According to HSEsol, of the electrons alone, at long wavelengths, monoclinic MgAu2HfS4 (magnesium gold hafnium sulfide) (space group C2/c) has a birefringence of 0.410 and a refractive index of 2.569.